First-principles data

| Formula | Space group | System | Method | Remark | Result |
|---|---|---|---|---|---|
| elementary step MoI3* + * → MoI2* + I* on Mo(111) | - | - | optB88-vdW//rev-vdW-DF2 | this method puts whole depositions too far uphill | reaction energy (each species adsorbed separately) -0.01 eV |
| In-Ga-Zn oxide (amorphous, 1:1:2 metal atomic ratio) | - | O atom (bonded to 3 Zn; 3.03 Å from the defect) at interstitial H (charge -1; as H on metal; nearest metals Zn at 1.7 Å, Zn at 1.8 Å, Ga at 2.2 Å, Zn at 2.9 Å and Zn at 3.1 Å) | HSE06 on r2SCAN geometries | such values missed their lab check; a learned potential made the glass; usually not the lowest form at this charge; includes a lasting rearrangement of the glass | quadrupole coupling C_Q of ¹⁷O 4.86 MHz |
| β-Si3N4 | #176 | hydrogen–boron defect pair (H_i–B_Si), N↑ − N↓ equivalent to 1 μB at q = -1 and 0 μB at q = -2, higher-lying local minimum at q = -2 | r2SCAN + one-dimensional multiphonon theory with HSE06 coupling | one charge is never the lowest (negative U); it has rearranged away from the named sites; the pair isn't bound at some charges; one vibration describes it poorly; the carrier changes its orbital on the way; depends on where the coupling is taken; such values missed their lab check badly, and real capture can be far faster | direct multiphonon capture cross-section at 300 K (electron capture at charge -1) 2.9e-19 cm² |
| hexagonal La2O3 | - | hydrogen–hydrogen defect pair (H_i–H_i), charge -1, spin 1/2, about C2 symmetry, nucleus: La with 7 O at 2.35 to 2.74 Å, 4.8 Å from the atom with the most spin, mean of 2 alike | PBEsol on HSE06 geometries | this charge is never the stable one; the isotropic part lacks core polarization | isotropic ¹³⁹La hyperfine coupling a 26.4 MHz; axial ¹³⁹La hyperfine coupling b (A∥ = a + 2b) 4.80 MHz |
| wet-etch step in which aqueous OH⁻ breaks the Sc-O bond of the Sc2O3 cluster model Sc(OH)2(H2O)-OSc(OH)2(H2O) | - | 3 additional explicit water molecules, 1 M etchant, hydrolysis | ωB97M-V/C-PCM//B3LYP-D4 | this method missed its lab check; the change with temperature is unreliable; the metal has fewer neighbors than in many solids, so may react far more easily than its film; the metal may hold too few waters; ωB97M-V's barriers on metals are below measured ones; forms with a further bridge, which can be much lower, were left out | log10 of the Eyring rate per bond in s⁻¹ (80 °C, 1 mol/L of etchant) 4.9 |
| wurtzite-structure ZnO with 4.17% cation-site occupancy by scandium and 2.08% charge-compensating metal-site vacancies | - | zero pressure, one Zn45Sc2O48 SQS | r2SCAN | the same calculation in r2SCAN+rVV10 missed its lab check | optical permittivity perpendicular to c 4.21; optical permittivity along c 4.27 |
| Ir | #225 | Al-N pair (Al on Ir's site and interstitial N), 108-site supercell, pair distance 1.79 Å, no shared host neighbors, N coordinated to 3 Ir | PBEsol on rescaled r2SCAN geometries | not checked against measurements; the interaction reaches far, so further shells and periodic images may matter | binding energy (positive if they attract) 0.503 eV |
| bare, unpassivated NiSi(010) (space group No. 62, Pnma setting, b shortest) | - | surface Ni atom (bonded to H and 4 Si, and to Si of the adsorbate; 0.1 Å above the adsorbate-free surface's top heavy atom) beside reacted trisilylamine (split into H7NSi3 (on Ni and Si), H (on Si) and H (on Ni)), coverage 0.89 × 10¹⁴ cm⁻² | PBEsol ΔSCF on r2SCAN+rVV10 geometries | its lab check passed, but had no case like this; the thin slab distorts; the surface is metastable, as it has a lower form; its calibration, in a metal, may not carry over; other products may be lower | core-level Ni 2p3/2 binding energy (from the Fermi level, calibrated to one measured line) 853.20 eV |
| reaction ScCp2Cl* + H* → ScCpCl* + CpH* on Al/Sc-terminated Al3Sc(111) | - | - | r2SCAN+rVV10//rev-vdW-DF2 | the same calculation in rev-vdW-DF2 missed its lab check; DFT didn't follow the whole path; an earlier saddle may be higher | activation barrier from the separately adsorbed reactants 0.67 eV |
| bare Cu(111) | - | reaction [C4H10N]* + Hf(NMe2)4 → NMe2* + [C4H10N]Hf(NMe2)3 (Hf(NMe2)4 = tetrakis(dimethylamido)hafnium) at a full inhibitor layer of butylamine (bound by BuNH2 → C4H10N* + ½ H2; 6.1 per nm²), less one molecule per cell,, 1.48 nm² cell, gas at 10 Pa | transition-state theory on r2SCAN+rVV10 | not checked against measurements; a higher saddle may lie on the way; an inhibitor lifts off the surface, over an unknown barrier; from a constrained structure, not a true saddle; includes a rearrangement of the surface; the top may be a constrained point on the way into the layer; with estimated vibrations | log10 of the net rate per site in s⁻¹, ignoring competing reactions (150 °C) -21.7; log10 of the net rate per site in s⁻¹, ignoring competing reactions (250 °C) -18.6; log10 of the net rate per site in s⁻¹, ignoring competing reactions (350 °C) -16.4 |
| AlTi2N | #194 | H trapped at a vacancy of Al | PBEsol on rescaled r2SCAN geometries | not checked against measurements | log10 of the vacancies per host atom needed to trap half of the H (100 °C) -15.1; log10 of the vacancies per host atom needed to trap half of the H (400 °C) -8.5; log10 of the vacancies per host atom needed to trap half of the H (800 °C) -5.4 |
| fcc Rh(100) roughened by a compact island of about half a monolayer of its own atoms | - | surface cell area 116 Å² | r2SCAN + Boltzmann transport | this method missed its lab check | diffuseness 1 - p of electron scattering (share of drift momentum lost, 0 if specular) 0.830; added resistivity times thickness per surface of a thick film 5.52 μΩ cm nm |
| a 2-atom Ru cluster on α-cristobalite SiO2(101) with 4.9 single silanols per nm² | - | lowest form found, unreacted with the surface | rev-vdW-DF2 | the same calculation in r2SCAN+rVV10 missed its lab check; may include a change of the surface itself; rests on an intact structure that is metastable against reacting with the surface | binding energy per atom against isolated adatoms (positive if bound) 1.58 eV; energy to detach one atom as an isolated adatom 3.16 eV |
| hydroxylated MgO(111), with 13.1 bridging OH per nm² | - | surface Mg atom (bonded to 5 O, and to O of the adsorbate; 1.1 Å below the adsorbate-free surface's top heavy atom; one of 3 alike) beside the adsorbed product of the step OH* + CF3COOH → O2CCF3* + H2O, coverage 1.09 per nm² | HSE06 ΔSCF on r2SCAN+rVV10 geometries | its lab check passed, but had no case like this; its calibration, in a metal, may not carry over; the product may have lower forms | core-level Mg 2p3/2 binding energy (from the vacuum level of the adsorbate-free surface, calibrated to one measured line) 51.99 eV |
| gas-phase reaction BMe2(NEtMe) → BMe(NEtMe) + Me | - | - | CCSD(T)//PBE0-D3(BJ) | not checked against measurements | bond dissociation enthalpy at 298 K 422.7 kJ/mol |
| bare monoclinic HfO2(-111) | - | O atom (bonded to C, and to Hf of the surface; O-C 1.17 Å, O-surface Hf 2.48 Å; one of 2 alike) of intact adsorbed Mo(CO)6, coverage 0.76 per nm² | HSE06 ΔSCF on r2SCAN+rVV10 geometries | its lab check passed, but had no case like this | core-level O 1s binding energy (from the vacuum level of the adsorbate-free surface, calibrated to one measured line) 538.06 eV; core-level O 1s binding-energy shift (relative to the substrate's own line) 2.57 eV |
| In-Ga-Zn oxide (amorphous, 1:2:1 metal atomic ratio) | - | metal atom (of those within 4 Å) whose 1s level changes most at interstitial H (charge +1) | r2SCAN ΔSCF | not checked against measurements; a learned potential made the glass; some sites include a lasting rearrangement of the glass | scatter (1σ) of the core-level Ga 2p binding-energy shift (over 5 sites where that is Ga) 0.42 eV; scatter (1σ) of the core-level In 3d binding-energy shift (over 5 sites where that is In) 0.16 eV; scatter (1σ) of the core-level Zn 2p binding-energy shift (over 5 sites where that is Zn) 0.07 eV |
| clean rutile TiO2(110) surface | - | reaction Ti* + 4 HCOOH(g) → Ti vacancy holding 4 H + Ti(HCOO)4(g) at a top Ti atom (originally bonded to 5 O), 1.15 nm² surface cell | RPBE//r2SCAN+rVV10 | r2SCAN+rVV10 missed its lab check on which materials etch; sensitive to the slab's thickness | overall reaction energy per atom removed 0.22 eV |
| SiH4 adsorption complex on Si0.5Ge0.5(100)-(2x1) at an hydrogen coverage of one atom per dimer atom | - | intact molecule, surface coverage 0.82 nm^-2 | r2SCAN+rVV10 | one random arrangement of the alloy | shortest nonbonded distance from adsorbate Si to surface H 3.01 Å; largest change in Si-H bond length on adsorption 0.004 Å |
| antipolar orthorhombic Pbca ZrO2 | - | lattice-matched to the polar phase's (111) plane under +2% biaxial strain, in its own preferred orientation by energy | HSE06 on r2SCAN+rVV10 geometries | not checked against measurements | calculated band gap 5.3 eV |
| single gas-phase pair of neutral Ru and Cd atoms | - | lowest electronic state found, unrestricted calculation | scalar-relativistic CCSD(T) | unlike r2SCAN's | net number of unpaired spins (1.2 Å apart) 2; net number of unpaired spins (1.6 Å apart) 0.00; net number of unpaired spins (2.2 Å apart) 2 |
| dissociative ionization of gaseous SiF2ClBr into SiF2Cl + Br⁺ + 2 e⁻ by electron impact | - | - | B2GP-PLYP-D3(BJ)//ωB97X-D3(BJ) | not checked against measurements | thermochemical threshold energy at 0 K 15.75 eV |
| C | Fd-3m | Nb on C's site, charge +1, Nb relaxed off the site | HSE06 | from a small supercell, whose images affect the defect strongly | distance from Nb to C (the 3 nearest C among the neighbors of Nb and of its starting site) 1.82 Å; stretching force constant between Nb and C (the 3 nearest C among the neighbors of Nb and of its starting site) 38.7 eV/Å²; distance from Nb to C (the 4th nearest C among the neighbors of Nb and of its starting site) 2.11 Å; stretching force constant between Nb and C (the 4th nearest C among the neighbors of Nb and of its starting site) 14.6 eV/Å² |
| gas-phase ion-pair formation e⁻ + AlH3(thf) → AlH2(thf)⁺ + H⁻ + e⁻ | - | thf: tetrahydrofuran | PBE0-D3(BJ)//ωB97X-D3(BJ) | not checked against measurements | thermochemical threshold energy at 0 K 8.03 eV |
| zinc blende AlN | - | stress-free | r2SCAN+rVV10 | not checked against measurements | energy relative to the wurtzite phase 47.9 meV per formula unit |
| amorphous In2O3 | - | O atom (neighbours In at 2.10 Å (which has 5 O), In at 2.11 Å (6 O), In at 2.13 Å (5 O); 2.68 Å from the defect) at interstitial H (charge -1; as H on metal; nearest metals In at 1.8 Å, In at 2.0 Å, In at 2.5 Å, In at 3.3 Å and In at 3.7 Å) | r2SCAN | not checked against measurements; a learned potential made the glass; usually not the lowest form at this charge; without the cell's charged background, about 0.2 eV higher per unit of positive charge; with the core hole its sign may differ | initial-state O 1s binding-energy shift (relative to its element's mean in the defect-free film) -0.51 eV; initial-state O 1s binding-energy shift (relative to the same atom without the defect) -0.76 eV |
| Sn2Cu5Te7 | #5 | r2SCAN-relaxed structure, b < c < a | r2SCAN + SOC + Boltzmann transport with a constant mean free path | not checked against measurements; without dispersion, so weakly bound layers or chains may lie too far apart | transverse orbital magnetoresistance Δρ/ρ (averaged over three axes, with field times mean free path at 100 T nm) 1.8 %; transverse orbital magnetoresistance Δρ/ρ (averaged over three axes, with field times mean free path at 1000 T nm) 45 %; longitudinal orbital magnetoresistance Δρ/ρ (averaged over three axes, with field times mean free path at 100 T nm) 0.91 %; longitudinal orbital magnetoresistance Δρ/ρ (averaged over three axes, with field times mean free path at 1000 T nm) 18 % |
| gaseous Sb(SH) | - | name: (sulfanyl)antimony | binary-encounter-Bethe (BEB) theory on Hartree-Fock orbitals with an ωB97M-V threshold | not checked against measurements | total electron-impact ionization cross section at 50 eV 9.16 Å²; total electron-impact ionization cross section at 70 eV 8.93 Å²; total electron-impact ionization cross section at 100 eV 8.10 Å²; total electron-impact ionization cross section at 200 eV 5.81 Å²; total electron-impact ionization cross section at 500 eV 3.16 Å²; total electron-impact ionization cross section at 1000 eV 1.85 Å² |
| bare Ru(0001) | - | C atom (bonded to H and 2 C, and to 2 Ru of the surface; one of 2 alike) of intact adsorbed RuCp2, coverage 0.99 per nm² | RPBE ΔSCF on r2SCAN+rVV10 geometries | its lab check passed, but had no case like this; partly dissociated, with a bond stretched by over 18%; at best metastable, as a reacted form is lower | core-level C 1s binding energy (from the Fermi level, calibrated to one measured line) 284.62 eV |
| In-Ga-Zn oxide (amorphous, 5:1:3 metal atomic ratio) | - | H atom (of a hydroxyl; nearest O at 0.966 and 2.49 Å; its O has Ga at 1.90 Å (which has 4 O), Zn at 1.99 Å (4 O)) at interstitial H (charge +1; as a hydroxyl; nearest metals Ga at 2.4 Å, Zn at 2.5 Å, Zn at 2.6 Å, Zn at 3.1 Å and Ga at 3.2 Å) | r2SCAN | such values missed their lab check, which had only other elements; a learned potential made the glass; includes a lasting rearrangement of the glass | quadrupole coupling C_Q of ²H 0.298 MHz; field-gradient asymmetry η 0.06 |
| ordinary Si-O bond in the near-interface region of a-SiO2 on a-InGaZnO4, model 2 | - | 2.1 Å into the amorphous SiO2 from interface 1, total charge 0, reaction: Si-O + a free H atom → Si• + H-O | HSE06 | one path at one site in one model; an end point may not be fully relaxed; a higher saddle may be missing; more than one step, with one saddle converged; the path dips below its end; not checked against measurements | reverse barrier 0.52 eV |
| cleavage of the B–O bond in the borosilicate glass model cluster B(OH)2-OSi(OH)3 by aqueous HF | - | extra explicit waters: 3, etchant: 1 M, mechanism: associative | ωB97M-V/SMD//B3LYP-D4 | this method missed its lab check | Gibbs energy of the reactant complex relative to the separated reactants (25 °C) 15.6 kJ/mol; Gibbs energy of the first transition state relative to the separated reactants (B-F forms and H transfer, 25 °C) 50.6 kJ/mol; Gibbs energy of the first intermediate relative to the separated reactants (adduct, 25 °C) 22.0 kJ/mol; Gibbs energy of the second intermediate relative to the separated reactants (adduct, 25 °C) 32.5 kJ/mol; Gibbs energy of the third transition state relative to the separated reactants (B-O breaks, 25 °C) 38.4 kJ/mol; Gibbs energy of the product complex relative to the separated reactants (25 °C) 13.1 kJ/mol |